Simulation summary

crystal  system  theory  remark  result
otherwise hydrogen-covered silicon (111) face  band of the bend of SiH bonded to three Si (2 modes per cell) at the reacting site after the step SiH4(g) → SiH3* + H* (at two neighbouring top atoms (bare Si and bare Si)), A_cell = 1.2 nm²  DFT (PBEsol)  not checked against measurements; the product may have lower forms; rough, from few k-points  IIR per cell (in-plane, x + y) 640 km/mol
(101) surface of α-cristobalite SiO₂ with 4.9 Q³ silanols/nm²  band of the skeletal bend at Mo bonded to three N and O (mixed with the skeletal bend at C bonded to three C and N; Mo-N stretch of N bonded to C and Mo; the higher in wavenumber of 2 such; one mode per cell) at the reacting site after the step O-H* + Mo(NtBu)2(NMe2)2 → O-Mo(NtBu)2(NMe2)* + HNMe2, A_cell = 1.6 nm²  rev-vdW-DF2  not checked against measurements; the product may have lower forms  infrared intensity per cell for polarization perpendicular to the surface 4.2 km/mol